{"formula": "Zr7N8", "sg": "P-1", "xc": "r²SCAN", "computed bandgap [eV]": 0.00}
{"formula": "tetragonal Sr-In-Al compound Sr5In4Al", "sg": "P4/mmm, no. 123", "xc": "r²SCAN", "mean atoms-in-molecules (AIM) basin volume for Sr [Å^3]": 21.8, "mean atoms-in-molecules (AIM) basin volume for In [Å^3]": 44.5, "mean atoms-in-molecules (AIM) basin volume for Al [Å^3]": 41.5}